{"formula": "cesium hexachloromolybdate(IV)", "sg": "Fm-3m", "xc": "r2SCAN+U+rVV10", "mean on site force constant (Cs) [N/m]": 29, "mean on site force constant (Mo) [N/m]": 280, "mean on site force constant (Cl) [N/m]": 71}
{"formula": "Sr2P2Se6", "sg": "P21/c", "xc": "r2SCAN+rVV10", "mean on site force constant (Sr) [N/m]": 59, "mean on site force constant (P) [N/m]": 307, "mean on site force constant (Se) [N/m]": 118}
{"formula": "NiHfF6", "sg": "R-3", "xc": "r2SCAN+U", "mean on site force constant (Ni) [N/m]": 235, "mean on site force constant (Hf) [N/m]": 495, "mean on site force constant (F) [N/m]": 137}
{"formula": "Mg2TeO5", "sg": "C2/c", "xc": "DFT-r2SCAN", "mean on site force constant (Mg) [N/m]": 169, "mean on site force constant (Te) [N/m]": 775, "mean on site force constant (O) [N/m]": 249}
{"formula": "Ag2MgGeTe4", "sg": "I-42m", "xc": "r2SCAN+rVV10", "mean on site force constant (Ag) [N/m]": 57, "mean on site force constant (Mg) [N/m]": 68, "mean on site force constant (Ge) [N/m]": 153, "mean on site force constant (Te) [N/m]": 108}
{"formula": "Mn7SiO12", "sg": "I41/acd", "xc": "r2SCAN+U", "mean on site force constant (Mn) [N/m]": 269, "mean on site force constant (Si) [N/m]": 740, "mean on site force constant (O) [N/m]": 227}
{"formula": "Y6PtO12", "sg": "R-3", "xc": "DFT-r2SCAN", "mean on site force constant (Y) [N/m]": 213, "mean on site force constant (Pt) [N/m]": 685, "mean on site force constant (O) [N/m]": 171}
{"formula": "CoVO4", "sg": "C2/m", "xc": "r2SCAN+U", "mean on site force constant (Co) [N/m]": 492, "mean on site force constant (V) [N/m]": 584, "mean on site force constant (O) [N/m]": 289}
{"formula": "ordered MoTe0.5Se1.5", "sg": "P3m1", "xc": "r2SCAN+rVV10", "mean on site force constant (Mo) [N/m]": 322, "mean on site force constant (Te) [N/m]": 180, "mean on site force constant (Se) [N/m]": 181}
{"formula": "Li4Ca3Si2N6", "sg": "C2/m", "xc": "DFT-r2SCAN", "mean on site force constant (Li) [N/m]": 93, "mean on site force constant (Ca) [N/m]": 119, "mean on site force constant (Si) [N/m]": 532, "mean on site force constant (N) [N/m]": 252}
{"formula": "Nb4CoP", "sg": "P4/mcc", "xc": "DFT-r2SCAN", "mean on site force constant (Nb) [N/m]": 168, "mean on site force constant (Co) [N/m]": 179, "mean on site force constant (P) [N/m]": 173}
{"formula": "LiSr3IrO6", "sg": "C2/c", "xc": "DFT-r2SCAN", "mean on site force constant (Li) [N/m]": 34, "mean on site force constant (Sr) [N/m]": 125, "mean on site force constant (Ir) [N/m]": 686, "mean on site force constant (O) [N/m]": 166}